DFT results

Ba₃SrMg₄ [P4/mmm]; r2SCAN meta-GGA; formation energy -0.05 eV per atom
K2BaSiTe4 [I-42m]; HSE06 hybrid DFT; theoretical band gap 1.81 eV